orthorhombic CdZn3O4 in Amm2, under biaxial strain of +1% in the (001) plane by vdW-DF2 -> hole mass (harmonic mean over directions) 0.272 m_e
tetragonal SnBi2Se4 in I-4m2 by PET-MAD-S 1.6 (machine-learned potential) -> energy of formation -0.3 eV/atom
MnSe in F-43m, no spin by AM05 (remark: doubtful) -> density of states within about 0.4 eV of the Fermi level 1.314 states/eV per atom
orthorhombic Sr2ZrSnO6 in Amm2 by PBEsol+U (remark: doubtful) -> hole mass (harmonic mean over directions) 1.361 m_e